Crystal & Space group & System & experiment & Theory & Remark & Result \\
\hline
NbVTa2 & Fm-3m & - & - & OFR2 & - & density of states within about 0.2 eV of the Fermi level 1.562 states/eV per atom; mean Fermi velocity 4.536 10⁵ m/s \\
WRh2Al & I4/mmm & - & - & r²SCAN & - & density of states within about 0.2 eV of the Fermi level 0.841 states/eV per atom; mean Fermi velocity 2.975 10⁵ m/s; Drude plasma energy (mean over directions) 4.708 eV; Drude plasma energy (in the basal plane) 4.984 eV; Drude plasma energy (along c) 4.100 eV; resistivity times mean free path, ρλ (mean over directions) 8.907 10⁻¹⁶ Ω m² \\
tetragonal manganous oxide & P4$_{2}$/mmc, #131 & - & MnO (rock-salt, Fm-3m): ordered moment 4.7 μB (for Mn) & HSE06 & not the ground state & density of states within about 0.2 eV of the Fermi level 0.084 states/eV per atom; spin polarisation near the Fermi level 37.77 %; largest spin moment on one atom 4.295 μB \\
tetragonal CsF$_{2}$ & I4/mmm, #139 & +1.8% [110]/[001] shear strain & - & AM05 & - & density of states within about 0.2 eV of the Fermi level 0.590 states/eV per atom; mean Fermi velocity 3.955 10⁵ m/s \\
cubic Au$_{3}$In & Pm-3m, #221 & - & - & sX-LDA & - & density of states within about 0.2 eV of the Fermi level 0.251 states/eV per atom; mean Fermi velocity 15.08 10⁵ m/s \\
VCo3Al2 & P4/mmm & +1.2% uniaxial strain along [001] & - & HISS & - & density of states within about 0.2 eV of the Fermi level 0.338 states/eV per atom; spin polarisation near the Fermi level -20.51 %; largest spin moment on one atom 1.682 μB \\
tetragonal ordered AuGa$_{0.25}$Al$_{0.75}$ & P4/mmm, #123 & same cell size and shape as Rh$_{4}$GaAl$_{3}$ & - & MS1 & - & density of states within about 0.2 eV of the Fermi level 0.287 states/eV per atom \\
tetragonal GePPd$_{2}$Sr & I4mm, #107 & - & - & HSE06 & - & density of states within about 0.2 eV of the Fermi level 0.325 states/eV per atom \\